Compound & Symmetry & Method & Remark & Formation energy [eV per atom] \\
\hline
SrMgCu & P4/nmm & r²SCAN+SOC & - & 0.0 \\
TiIrPtAu & Pmmm & DFT-r2SCAN & - & -0.6 \\
YAu4 & I4/mmm & DFT-PBEsol & - & -0.5 \\
Mg$_2$PdIn & P4/mmm, No. 123 & PET-OMat-S (machine-learned potential) & - & -0.4 \\
TiZr2V & F-43m & DFT-r2SCAN & doubtful & 0.1 \\
Be$_3$CdSe$_2$Te$_2$ & R3m, No. 160 & DFT-HSE06 & - & -0.6 \\
LaAgGa$_2$Al & Imm2, No. 44 & optB88-vdW & doubtful: it includes the strain energy of another functional's geometry & -0.5 \\
Ca$_3$Fe$_2$PbO$_9$ & P-3m1, No. 164 & DFT-r2SCAN & - & -2.0 \\
ordered In$_{0.25}$Ga$_{0.625}$Al$_{0.125}$As & P3m1, No. 156 & optB88-vdW & doubtful: it includes the strain energy of another functional's geometry & -0.3 \\
ordered CdTe$_{0.25}$S$_{0.75}$ & P-43m, No. 215 & WC & doubtful: it includes the strain energy of another functional's geometry & -0.5 \\
ordered Zr$_{1.5}$Ti$_{0.5}$BiP & P3m1, No. 156 & DFT (LDA) & - & -1.0 \\
BaRh & P6$_3$/mmc, No. 194 & r²SCAN+rVV10 & - & -0.2 \\